chalcopyrite MgGeSb2 by r2SCAN and r2SCAN+rVV10 -> maximum polar-mode LO frequency ωLO 275 cm⁻¹
MnS3O9 (Cc, monoclinic) by r2SCAN+U and HSE06 -> maximum polar-mode LO frequency ωLO 1369 cm⁻¹
Ag2CdSiSe4 (I-42m, tetragonal) by r2SCAN and r2SCAN+rVV10 -> maximum polar-mode LO frequency ωLO 427 cm⁻¹
BaMg2Sb2 (P-3m1, trigonal) by r2SCAN and r2SCAN+rVV10 -> maximum polar-mode LO frequency ωLO 265 cm⁻¹
Cu2S (P43212) by DFT (r2SCAN) -> maximum polar-mode LO frequency ωLO 326 cm⁻¹
Ag3Hf2F14 (P-1, triclinic) by r2SCAN and HSE06 -> maximum polar-mode LO frequency ωLO 639 cm⁻¹
Zn3(AsO4)2·8H2O (C2/m, monoclinic) by r2SCAN and r2SCAN+rVV10 -> maximum polar-mode LO frequency ωLO 3516 cm⁻¹
scheelite-type RbIO4 by DFT (r2SCAN) -> maximum polar-mode LO frequency ωLO 884 cm⁻¹
PbZrO4 (I41md) by DFT (r2SCAN) -> maximum polar-mode LO frequency ωLO 666 cm⁻¹
chalcopyrite BeGeP2 by DFT (r2SCAN) -> maximum polar-mode LO frequency ωLO 616 cm⁻¹
Ca2NbVO6 (P-1) by r2SCAN+U and HSE06 -> maximum polar-mode LO frequency ωLO 799 cm⁻¹
BaNi(SeO4)2 (R-3) by r2SCAN+U and HSE06 -> maximum polar-mode LO frequency ωLO 910 cm⁻¹
SiSe2 (I-42d, tetragonal) by r2SCAN and r2SCAN+rVV10 -> maximum polar-mode LO frequency ωLO 467 cm⁻¹
paralstonite BaCa(CO3)2 by DFT (r2SCAN) -> maximum polar-mode LO frequency ωLO 1557 cm⁻¹
Rh2O3(II)-type Al2O3 by DFT (r2SCAN) -> maximum polar-mode LO frequency ωLO 901 cm⁻¹
ilmenite TiSnO3 by r2SCAN and r2SCAN+rVV10 -> maximum polar-mode LO frequency ωLO 741 cm⁻¹